Simulation summary

first transition state in the aqueous cleavage of the B-O bond of [B(OH)F2-OSiH3]⁻ (a cluster model of borosilicate glass) by H3PO4, 3 further explicit waters, etchant at 1 mol/L, dissociative path; at this point: B-O breaks and H transfer | ωB97M-V/SMD//B3LYP-D4 | WBI(B–O_leaving) 0.20 | IAO charge on the central B atom 1.07 e | IAO charge q(O) of the leaving atom -0.85 e